{"formula": "bare Cu(111) vs. the (0001) face of β-Si₃N₄ with 6.0 OH and 6.0 NH per nm²", "case": "initial uptake of HfCl4 after the inhibitor acetic acid (100 Pa; a layer with a one-molecule gap in each cell wherever it stays), precursor pressure of 10 Pa", "xc": "transition-state theory on optB88-vdW//r²SCAN+rVV10 (no better than guessing on published processes)", "remark": "r2SCAN+rVV10 missed its lab check on sticking probabilities; first steps on ideal surfaces, not a film's selectivity; the limits are for a further step that takes 1 s or no time; the slab has a lower form; this approach missed its lab check on selectivity; uptake on Cu(111) is rough; uptake on hydroxylated Si3N4 may be too low", "lower-bound log₁₀ uptake-rate ratio, Cu(111)/hydroxylated Si₃N₄, at 150 °C": 0.0, "lower-bound log₁₀ uptake-rate ratio, Cu(111)/hydroxylated Si₃N₄, at 250 °C": 0.0, "lower-bound log₁₀ uptake-rate ratio, Cu(111)/hydroxylated Si₃N₄, at 350 °C": 2.6, "upper bound of log10 of the Cu(111)-to-hydroxylated-Si₃N₄ uptake-rate ratio at 150 °C": 6.5, "upper bound of log10 of the Cu(111)-to-hydroxylated-Si₃N₄ uptake-rate ratio at 250 °C": 6.2, "upper bound of log10 of the Cu(111)-to-hydroxylated-Si₃N₄ uptake-rate ratio at 350 °C": 6.0}